Q: What does r²SCAN+rVV10 give for CrMn2Se4 [P-42m, No. 111] (lattice fixed to that of Cu2CrSe4)?
A: The magnetization M is 1.43 μB per atom.

Task: estimate the DFT-r2SCAN result for CdNi3 [I4/mmm, No. 139].
Answer: magnetization M 0.37 μB per atom

Task: estimate the TM result for Fe5Pt4 [I4/mmm, No. 139] (↑↓↑↓ spin stacking of (001) planes).
Answer: magnetization M 0.00 μB per atom

Q: What does LAK give for CrN3Ti2 [I4/mmm, No. 139] (-2.25% biaxial (001) strain at constant perpendicular cell length)?
A: The magnetization M is 0.33 μB per atom.

Task: estimate the DFT-PBEsol result for CrAl [Cmcm].
Answer: magnetization M 0.31 μB per atom

Task: estimate the PBEsol+SOC result for CrVTiN3 [P3m1] (remark: not the ground state).
Answer: magnetization M 0.37 μB per atom

Task: estimate the DFT (LDA) result for VSn3S7Se [P3m1].
Answer: magnetization M 0.09 μB per atom

Q: What does DFT-HSE06 give for manganese(II) hydride (MnH2) [I4/mmm, No. 139] (at 10 gigapascals) (remark: not the ground state)?
A: The magnetization M is 0.00 μB per atom.

Task: estimate the DFT-r2SCAN result for CoPt7 [I4/mmm, No. 139] (remark: not the ground state).
Answer: magnetization M 0.00 μB per atom

Q: What does HISS give for rhombohedral BiFeO3 [R3c] (+2% biaxial strain in the (11-20) plane, other dimensions held)?
A: The magnetization M is 0.00 μB per atom.
Experimentally, BiFeO3 (perovskite) has a saturation moment per atom of 0.01 μB (in a saturating field, 5 K, weak ferromagnetism of canted antiferromagnet, epitaxial film, SQUID magnetometry).

Q: What does vdW-DF give for CoIrNb2 [R-3m, No. 166]?
A: The magnetization M is 0.00 μB per atom.

Q: What does vdW-DF-cx give for CrFePt6 [P4/mmm, No. 123] (ε_biax = +1.6% in the (110) plane)?
A: The magnetization M is 0.92 μB per atom.